- Gd2V2O7 in Fd-3m, (331) surface, ending in GdVO4 (out of Gd3VO4) over 2 O: DFT (r2SCAN) work function 3.38 eV
- Y4PdPt3(001) slab in Pm, no. 6, outermost layer Pt, subsurface Y: DFT (r2SCAN) work function 3.88 eV
- Nb3Al2C(110) slab in P4132, no. 213, outermost layer 2 Nb, subsurface 2 Al: DFT (r2SCAN) work function 4.06 eV
- Ti3Ge in I-4, (101) surface, ending in Ge over Ti: DFT (r2SCAN) work function 4.09 eV